DFT results

With r2SCAN+rVV10, we obtain for KCrAs2OSe6 (C2) a formation energy of -0.58 eV/atom.